First-principles data

1. Nb_5 on Si(111):CH$_3$, one CH$_3$ per outermost Si atom, lowest form found, unreacted with the surface: PBEsol (remark: the same calculation in r2SCAN+rVV10 missed its lab check; an atom lies within the surface; may include a change of the surface itself; includes the cost of raising sunken adatoms to the surface; rests on an intact structure that is metastable against reacting with the surface; a cluster changed between flat and heaped in this method; the flat form isn't level) binding energy per atom against isolated adatoms (positive if bound) 0.34 eV, energy to detach one atom as an isolated adatom 1.76 eV
2. amorphous indium gallium zinc oxide with an atomic ratio of In:Ga:Zn = 4:1:1, In atom (bonded to 5 O; 3.09 Å from the defect) at interstitial H (charge +1; as a hydroxyl; nearest metals In at 2.6 Å, In at 2.7 Å, In at 2.7 Å, In at 3.0 Å and In at 3.1 Å): LAK on r2SCAN geometries (remark: such values missed their lab check, which had only other elements; a learned potential made the glass) quadrupole coupling C_Q of ¹¹⁵In 346 MHz
3. thin-film GaN(0001) capacitor (wurtzite phase, NiO$_2$-terminated LaNiO$_3$(001) electrodes, short-circuited), 8 cation planes thick, cubic perovskite LaNiO3 strained to fit the film, single domain, planes counted from the interface that the polarization points away from: r2SCAN+rVV10 (remark: not checked against measurements; an electrode reconstructed; an interface reacted) density of states at the Fermi level in cation plane 1 0.013 per eV per cation, density of states at the Fermi level in cation plane 2 0.0022 per eV per cation, density of states at the Fermi level in cation plane 3 0.00040 per eV per cation, density of states at the Fermi level in cation plane 4 9.9e-05 per eV per cation, density of states at the Fermi level in cation plane 5 0.00011 per eV per cation, density of states at the Fermi level in cation plane 6 0.00058 per eV per cation
4. amorphous indium gallium zinc oxide with an atomic ratio of In:Ga:Zn = 3:1:2, O atom (neighbours Zn at 1.98 Å (which has 4 O), Ga at 2.01 Å (5 O), In at 2.14 Å (5 O), In at 2.37 Å (4 O); 2.31 Å from the defect) at an O vacancy with one H 4.0 Å away (charge -1; as H on metal; the missing O was bonded to 2 In and 2 Zn; the metals nearest to the vacant site are In at 1.3 Å, In at 1.7 Å, In at 2.8 Å, Zn at 3.8 Å and Ga at 3.8 Å): HSE06 ΔSCF on r2SCAN geometries (remark: not checked against measurements; a learned potential made the glass; metals trap two of the electrons, and in HSE06 such forms are almost never as stable as charge +1; without the cell's charged background, about 0.2 eV higher per unit of positive charge) core-level O 1s binding-energy shift (relative to its element's mean in the defect-free film) -0.90 eV